First-principles data

Formula	System	Functional	Remark	Result
dissociation of adsorbed AlHF into AlF* and H* on Al-terminated ZrAl3(110) (D0₂₃ structure)	-	r2SCAN+rVV10//rev-vdW-DF2	this method puts whole depositions too far uphill	ΔE_rxn (species adsorbed separately) 0.14 eV
RuAl(110) with 9.0 F per nm² on its terrace	etch step *RuF3 + *F → RuF4(g) (the Ru is an adatom, and takes F from the terrace), surface unit cell of 1.00 nm²	rev-vdW-DF2//r2SCAN+rVV10	not checked against measurements; includes a rearrangement of the surface; its electronic state is in doubt; other bonds change too; r2SCAN+rVV10's magnetism here may be an artefact; the initial surface has a lower form	energy of reaction to the adsorbed products, desorption energy not included 0.71 eV
C2H6* → C2H5* + H* on the Al-terminated NiAl(100) surface	-	r2SCAN+rVV10//rev-vdW-DF2	not checked against measurements	ΔE_rxn (species adsorbed separately) -0.70 eV
reaction Al(acac)Cl2* → AlCl2* + acac* on Al/Cu-terminated η2-CuAl(001) (axes b < c < a)	acac: acetylacetonate	r2SCAN+rVV10//rev-vdW-DF2	this method puts whole depositions too far uphill	ΔE_rxn (species adsorbed separately) 0.96 eV
surface reaction SiBr2Cl2(a) → SiBr2Cl(a) + Cl(a) on the Si termination of HfSi(210) (unit cell axes b < c < a)	-	rev-vdW-DF2	not checked against measurements	ΔE_rxn (species adsorbed separately) -2.34 eV
Si0.5Ge0.5(100)-(2×1), with one Cl on each dimer atom	etch step (*Si)GeCl3 + *Si-Cl → *Si-*Si + GeCl4(g), where the two that stay were already bonded before the step (GeCl4 leaving, with a neighbour's Cl; once the site has reacted with 2 HCl), at the Ge that starts bonded to Cl at 2.15, Cl at 2.16, Cl at 2.16 and Si at 2.45 Å, whose 2.45 Å bond breaks, 1.22 nm² cell	HSE06-D3(BJ)//r2SCAN+rVV10 with a ωB97M-V cluster correction	r2SCAN+rVV10 missed its lab check on desorption; includes the strain of a crowded layer; may include the relief of strain in an etched pit; one random arrangement of the alloy	reaction energy for infinitely separated products 1.86 eV; desorption energy of the gas-phase product 0.49 eV
otherwise H-covered Ge(001) with a (2×1) reconstruction	reaction SnH3* + H* → SnH2* + H2(g) (elimination from an adsorbed fragment; the group's H leaves with the other site's H) at the two atoms of one dimer (Ge-SnH3 and Ge-H), surface cell area 2.56 nm²	rev-vdW-DF2//r2SCAN+rVV10	not checked against measurements	ΔEr at the best site identified, products at infinite separation 0.68 eV
surface reaction SiH3OC(CH3)(CHC(CH3)(O))_ads → acac_ads + SiH3_ads on Ru(10-11)	acac: acetylacetonate	RPBE//rev-vdW-DF2	not checked against measurements; a lower, chelated state may have been missed	ΔE_rxn (species adsorbed separately) -2.27 eV
the reaction CH3CH* → CH2CH* + H* on Rh(100)	-	optB88-vdW//rev-vdW-DF2	not checked against measurements	ΔE_rxn (species adsorbed separately) -0.27 eV
reaction AlH(EtCp)* → Al(EtCp)* + H* on Al-terminated Ni2Al3(10-11)	-	rev-vdW-DF2	this method puts whole depositions too far uphill	ΔE_rxn (species adsorbed separately) -0.22 eV
the reaction CHCCCHO* → CHCCCH* + O* on Ir(100)	-	RPBE//rev-vdW-DF2	not checked against measurements	ΔE_rxn (species adsorbed separately) -0.43 eV
surface reaction CH3NC(CH2)NCH3* → CH3NC(CH2)NCH2* + H* over θ-CuAl2(101) (Al/Cu termination)	-	r2SCAN+rVV10//rev-vdW-DF2	not checked against measurements	ΔE_rxn (species adsorbed separately) -0.18 eV
amorphous SiO2 with a surface concentration of 1.4 free –OH sites/nm²	etch step (*O)2SiF2 + HF(g) → (*O)SiF3 + *OH (HF breaking the Si-O back bond, with a neighbouring group of the surface as the proton's relay; once the site has reacted with 1 HF), central Si with r(Si–F) = 1.58, 1.58 Å and r(Si–O) = 1.59, 1.61 Å before reaction, scissile bond 1.61 Å, A_cell = 1.45 nm²	HSE06-D3(BJ)//r2SCAN+rVV10 with a ωB97M-V cluster correction	not checked against measurements; one patch of a glass that a learned potential made; one site of one small amorphous model; other bonds change too; the surface is metastable, as it has a lower form	ΔE_rxn from isolated reactants to product -0.84 eV
the reaction Ta(CH3)2(NH)Cl2* → Ta(CH3)2Cl2* + NH* on N-terminated ε-TaN(10-11)	-	optB88-vdW//rev-vdW-DF2	this method puts whole depositions too far uphill	ΔE_rxn (species adsorbed separately) -0.46 eV